Crystal; System; Functional; Remark; Forward energy barrier [eV]; Energy of the transition state relative to the final state [eV]; Total-energy change from initial to final state [eV]
threefold-coordinated Si atom bonded to two N and one O, close to the Si₂N₂O/Si(001) interface; 3.5 Å into the amorphous Si2N2O from interface 1, total charge 0, reaction: Si• + H2O → Si-OH + H; r²SCAN; "one path at one site in one model; the released atom ends up bonded, not free; not checked against measurements"; 1.12; 1.26; -0.14